Simulation summary

PBEsol gives a neutral H interstitial in CaSc2Zr3N6 in P-1 (36-atom cell) (remark: doubtful: it relaxed to a cell whose proportions differ from the given one's by over 8%) a density of states within about 0.4 eV of the Fermi level of 0.178 states/eV per atom.
HSEsol+SOC predicts that trigonal Sr₃Pt in P312 has a density of states within about 0.4 eV of the Fermi level of 0.501 states/eV per atom.
LDA gives a vanadium substitutional on Mo in hexagonal TiMo₂AlC₂ in P6₃/mmc (dopant: V, 6.25%) (remark: doubtful: the average over energy may be far from the value at the Fermi level itself, and can even change the other way) a density of states within about 0.4 eV of the Fermi level of 0.449 states/eV per atom.
PBEsol predicts that cubic Co₃CdN in Pm3̄m has a density of states within about 0.4 eV of the Fermi level of 1.040 states/eV per atom, a spin polarisation near the Fermi level of -40.29 % and a largest spin moment on one atom of 1.003 μB.